Simulation summary

According to DFT (LDA), ordered W0.5Mo0.5Co3 (space group No. 187) has a density of electronic states g(E) within roughly 0.4 eV on either side of the Fermi level of 0.962 states/eV per atom, a spin polarization near the Fermi level of -2.43 % and a max. atomic spin moment ms of 0.188 μB.
According to revPBE, TaWN2 (space group P3m1) has a density of electronic states g(E) within roughly 0.4 eV on either side of the Fermi level of 0.627 states/eV per atom.